1. dissociation of adsorbed CH<sub>2</sub>CCH<sub>2</sub> into adsorbed CH<sub>2</sub>CCH and H on Ru(0001): harmonic transition-state theory on RPBE//rev-vdW-DF2 log10 of the forward rate constant in s⁻¹ at 200 °C 9.3, log10 of the forward rate constant in s⁻¹ at 300 °C 10.0, log10 of the forward rate constant in s⁻¹ at 400 °C 10.4, log₁₀(k_−1/s⁻¹), reverse step, per site with θ = 1 for each reacting adsorbate, T = 300 °C 5.2, log10 of the fraction of gas-phase collisions with the surface that lead to reaction at 300 °C 0.0
2. reaction MoCpN* → MoN* + (Cp)* on Mo(110): harmonic transition-state theory on RPBE//rev-vdW-DF2 log10 of the forward rate constant in s⁻¹ at 200 °C 2.9, log10 of the forward rate constant in s⁻¹ at 300 °C 4.6, log10 of the forward rate constant in s⁻¹ at 400 °C 5.9, log₁₀(k_−1/s⁻¹), reverse step, per site with θ = 1 for each reacting adsorbate, T = 300 °C 7.4
3. the reaction CHCHCHCHCCHC* + O* → CCHCHCHCCHC* + OH* on Rh(111): harmonic transition-state theory on RPBE//rev-vdW-DF2 log10 of the forward rate constant in site⁻¹ s⁻¹ at 200 °C and unit coverages -1.1, log10 of the forward rate constant in site⁻¹ s⁻¹ at 300 °C and unit coverages 1.5, log10 of the forward rate constant in site⁻¹ s⁻¹ at 400 °C and unit coverages 3.3, log₁₀(k_−1/s⁻¹), reverse step, per site with θ = 1 for each reacting adsorbate, T = 300 °C 2.5
4. CHCHCHCCHCHO* + O* → CHCHCHCCHCO* + OH* step on the (111) surface of Ir: harmonic transition-state theory on r2SCAN+rVV10//rev-vdW-DF2 (remark: the same calculation in rev-vdW-DF2 missed its lab check on barriers) log10 of the forward rate constant in site⁻¹ s⁻¹ at 200 °C and unit coverages -4.2, log10 of the forward rate constant in site⁻¹ s⁻¹ at 300 °C and unit coverages -1.2, log10 of the forward rate constant in site⁻¹ s⁻¹ at 400 °C and unit coverages 1.0, log₁₀(k_−1/s⁻¹), reverse step, per site with θ = 1 for each reacting adsorbate, T = 300 °C -4.0
5. CH<sub>3</sub>CH<sub>2</sub>OH* + Cl* → CH<sub>3</sub>CH<sub>2</sub>O* + HCl* step on the (111) surface of Ni: harmonic transition-state theory on r2SCAN+rVV10//rev-vdW-DF2 (remark: the same calculation in rev-vdW-DF2 missed its lab check on barriers) log10 of the forward rate constant in site⁻¹ s⁻¹ at 200 °C and unit coverages -0.9, log10 of the forward rate constant in site⁻¹ s⁻¹ at 300 °C and unit coverages 1.5, log10 of the forward rate constant in site⁻¹ s⁻¹ at 400 °C and unit coverages 3.2, log₁₀(k_−1/s⁻¹), reverse step, per site with θ = 1 for each reacting adsorbate, T = 300 °C 8.9
6. the reaction cyclo[CCHCHCHCH]* → CHCHCHCHC* on Si-terminated TiSi(210) (axes b < c < a): harmonic transition-state theory on RPBE//rev-vdW-DF2 (remark: a much lower path may exist) log10 of the forward rate constant in s⁻¹ at 200 °C -5.0, log10 of the forward rate constant in s⁻¹ at 300 °C -1.8, log10 of the forward rate constant in s⁻¹ at 400 °C 0.5, log10(k_−1/s⁻¹), reverse step, T = 300 °C 1.9
7. elementary step CH<sub>3</sub>CH<sub>2</sub>CH<sub>2</sub>* → CH<sub>3</sub>CHCH<sub>2</sub>* + H* at the Al/Rh-terminated (110) surface of RhAl: harmonic transition-state theory on rev-vdW-DF2 (remark: this method missed its lab check on barriers) log10 of the forward rate constant in s⁻¹ at 200 °C 8.3, log10 of the forward rate constant in s⁻¹ at 300 °C 9.1, log10 of the forward rate constant in s⁻¹ at 400 °C 9.6, log₁₀(k_−1/s⁻¹), reverse step, per site with θ = 1 for each reacting adsorbate, T = 300 °C 4.4
8. SiI<sub>2</sub>N(C(CH<sub>3</sub>)(NCH<sub>3</sub>))(CH<sub>3</sub>)* → Me-amd* + SiI<sub>2</sub>* on the Si-terminated CoSi<sub>2</sub>(111) surface, Me-amd: N,N'-dimethylacetamidinate: harmonic transition-state theory on optB88-vdW//rev-vdW-DF2 (remark: the same calculation in rev-vdW-DF2 missed its lab check on barriers) log10 of the forward rate constant in s⁻¹ at 200 °C 4.9, log10 of the forward rate constant in s⁻¹ at 300 °C 6.2, log10 of the forward rate constant in s⁻¹ at 400 °C 7.1, log₁₀(k_−1/s⁻¹), reverse step, per site with θ = 1 for each reacting adsorbate, T = 300 °C 8.1
9. reaction Co(tmeda)* → Co* + tmeda* on Al/Co-terminated CoAl(110), tmeda: tetramethylethylenediamine: harmonic transition-state theory on r2SCAN+rVV10//rev-vdW-DF2 (remark: the same calculation in rev-vdW-DF2 missed its lab check on barriers; the energy of spin polarization is rev-vdW-DF2's; the program warned about an electronic state; no saddle was found on the path; the slab's lower magnetic state isn't used) log10 of the forward rate constant in s⁻¹ at 200 °C -4.5, log10 of the forward rate constant in s⁻¹ at 300 °C -1.3, log10 of the forward rate constant in s⁻¹ at 400 °C 1.0, log₁₀(k_−1/s⁻¹), reverse step, per site with θ = 1 for each reacting adsorbate, T = 300 °C 9.6
10. dissociation of adsorbed WOBr into adsorbed WBr and O on W(110): harmonic transition-state theory on rev-vdW-DF2 (remark: this method missed its lab check on barriers; further bonds break past the saddle) log10 of the forward rate constant in s⁻¹ at 200 °C 1.5, log10 of the forward rate constant in s⁻¹ at 300 °C 3.4, log10 of the forward rate constant in s⁻¹ at 400 °C 4.8, log₁₀(k_−1/s⁻¹), reverse step, per site with θ = 1 for each reacting adsorbate, T = 300 °C 4.2
11. SiH<sub>3</sub>SiH<sub>2</sub>SiH<sub>2</sub>(ads) → SiH<sub>3</sub>SiH<sub>2</sub>(ads) + SiH<sub>2</sub>(ads) on hexagonal MoSi<sub>2</sub>(10-11) (Si termination): harmonic transition-state theory on optB88-vdW//rev-vdW-DF2 (remark: the same calculation in rev-vdW-DF2 missed its lab check on barriers; a bond is so stretched that an adsorbate may be little more than its pieces; the saddle has no imaginary mode on a rigid slab; a lower path, on which other bonds change too, may exist; the barrier may be far too high, as the path may not begin at the reactant's lowest pose) log10 of the forward rate constant in s⁻¹ at 200 °C 7.6, log10 of the forward rate constant in s⁻¹ at 300 °C 8.6, log10 of the forward rate constant in s⁻¹ at 400 °C 9.3, log₁₀(k_−1/s⁻¹), reverse step, per site with θ = 1 for each reacting adsorbate, T = 300 °C 5.3
12. CH<sub>4</sub>* → CH<sub>3</sub>* + H* on the Al-terminated RuAl(100) surface: harmonic transition-state theory on RPBE//rev-vdW-DF2 log10 of the forward rate constant in s⁻¹ at 200 °C -6.6, log10 of the forward rate constant in s⁻¹ at 300 °C -3.7, log10 of the forward rate constant in s⁻¹ at 400 °C -1.6, log₁₀(k_−1/s⁻¹), reverse step, per site with θ = 1 for each reacting adsorbate, T = 300 °C -1.3, log10 of the fraction of gas-phase collisions with the surface that lead to reaction at 300 °C -16.5
13. the reaction SiCl2CH3* → SiClCH3* + Cl* on Si-terminated C54-TiSi2(111): harmonic transition-state theory on RPBE//rev-vdW-DF2 log10 of the forward rate constant in s⁻¹ at 200 °C 12.1, log10 of the forward rate constant in s⁻¹ at 300 °C 12.2, log10 of the forward rate constant in s⁻¹ at 400 °C 12.3, log₁₀(k_−1/s⁻¹), reverse step, per site with θ = 1 for each reacting adsorbate, T = 300 °C 12.2
14. elementary step MoO<sub>2</sub>(NH<sub>2</sub>)* → MoO<sub>2</sub>* + NH<sub>2</sub>* on the Mo/N termination of β-Mo<sub>2</sub>N(001): harmonic transition-state theory on optB88-vdW//rev-vdW-DF2 (remark: the same calculation in rev-vdW-DF2 missed its lab check on barriers) log10 of the forward rate constant in s⁻¹ at 200 °C 6.6, log10 of the forward rate constant in s⁻¹ at 300 °C 7.8, log10 of the forward rate constant in s⁻¹ at 400 °C 8.6, log₁₀(k_−1/s⁻¹), reverse step, per site with θ = 1 for each reacting adsorbate, T = 300 °C 7.6
15. CH<sub>3</sub>NHCH* -> CH<sub>3</sub>NHC* + H* on δ-Ni<sub>2</sub>Si(100) with Ni termination, in the b < a < c setting: harmonic transition-state theory on RPBE//rev-vdW-DF2 log10 of the forward rate constant in s⁻¹ at 200 °C 7.7, log10 of the forward rate constant in s⁻¹ at 300 °C 8.8, log10 of the forward rate constant in s⁻¹ at 400 °C 9.6, log₁₀(k_−1/s⁻¹), reverse step, per site with θ = 1 for each reacting adsorbate, T = 300 °C 11.9